Simulation summary

When a (10-2) slab of Co2Al9 (#14) (without spin polarization) is calculated with DFT (r2SCAN), the WF is 4.12 eV.